Simulation summary

indium aluminum phosphide InAl$_{2}$P$_{3}$ (space group No. 9), (010) face, 17.8 Å film by r²SCAN+D4 -> E$_{surf}$ 1.00 J m⁻²